DFT results

orthorhombic BiScSe3 (Pnma) (gap: HSE06, wavelength: 589, thickness: 500) was studied in r2SCAN+rVV10 with independent particles and HSE06's gap, at long wavelengths, where its independent-particle refractive index in the long-wavelength limit equals 3.153 and its long-wavelength birefringence in the independent-particle approximation equals 0.176.
trigonal K3Sc(BO3)2 (P-3m1) (gap: own, wavelength: 589, thickness: 500) was studied in r2SCAN with independent particles and r2SCAN0's gap, at long wavelengths, where its independent-particle refractive index in the long-wavelength limit equals 1.611 and its long-wavelength birefringence in the independent-particle approximation equals 0.043.
Within r2SCAN+U with independent particles and r2SCAN+U's gap, at long wavelengths, α-MnMoO4-type CrVO4 (C2/m) (gap: own, wavelength: 400, thickness: 500) is found to have an independent-particle refractive index in the long-wavelength limit of 2.43 and a long-wavelength birefringence in the independent-particle approximation of 0.146.
monoclinic magnesium tetraphosphide (MgP4) (P21/c) (gap: HSE06, wavelength: 589, thickness: 500) was studied in r2SCAN with independent particles and HSE06's gap, at long wavelengths, where its independent-particle refractive index in the long-wavelength limit equals 3.02 and its long-wavelength birefringence in the independent-particle approximation equals 0.213.